{"compound": "PdIn5", "space_group": "P4/mmm", "system": "+0.75% uniaxial strain along [110]", "method": "r²SCAN", "lattice constant a [Å]": 4.628, "lattice constant c [Å]": 7.052, "density [g/cm³]": 7.481, "mean distance to the nearest neighbour [Å]": 2.831, "shortest distance from In to its first shell of neighbours [Å]": 2.789, "longest distance from In to its first shell of neighbours [Å]": 3.288}